DFT results

HSE06 hybrid DFT run on InAl3As4 (P-43m), Hf on In's site, an ordered alloy finished: nearest-neighbour Hf–As distance, charge state +1 = 2.59 Å, displacement of Hf from the lattice site in charge state +1 = 0.02 Å, nearest-neighbour Hf–As distance, charge state 0 = 2.61 Å, displacement of Hf from the lattice site in charge state 0 = 0.01 Å